According to r²SCAN, a (010)-oriented film of Ge1 Ir1 Y2 (thickness: approx. 8 Å, indexing: ordered cell) has a density of states N(E) averaged over approximately EF ± 0.2 eV of 0.671 states/eV per atom.
At the r²SCAN level, a (100)-oriented surface of Fe2 Ni5 (C2/m) (10.0 Å slab) (remark: doubtful: it includes the strain energy of another functional's geometry) shows a surface energy γ of 2.4 J/m2.
According to LDA, Vac_Y^0 (site 1 of 2) in In1 N6 Sc3 Y2 (Pm) (supercell size: 24 atoms, reference: pure elements) (remark: doubtful: it includes the strain energy of another functional's geometry) has an energy of formation of 9.8 eV.
According to r2SCAN+SOC, Ga_In in Al5 As6 In1 (C2) (1-in-4 replacement) has a computed largest energy gap near the Fermi level of 1.714 eV and a computed E_LUMO − E_HOMO of 1.714 eV.
According to LDA, Vac_As^0 in Al4 As1 P1 Sb2 (I-4) (40-atom supercell) (remark: doubtful: the moment doesn't fit the electron count, so bands are partly filled on this k-mesh) has a computed largest energy gap near the Fermi level of 0.434 eV and a computed E_LUMO − E_HOMO of 0.000 eV.
At the LDA level, an isolated sheet of Br2 Se2 Zr1 (P-1) (1 ML) shows a computed bandgap of 1.3 eV.
At the HSE12 level, Nb_Mo in Mo1 Ni2 Si3 (R3m) (1-in-4 replacement) shows a density of states N(E) averaged over approximately EF ± 0.4 eV of 0.230 states/eV per atom.
According to LDA, a sheet of SbBO3 (P-1) (1 layer) has a harmonic average of the effective mass of holes over crystal directions of 0.862 m0.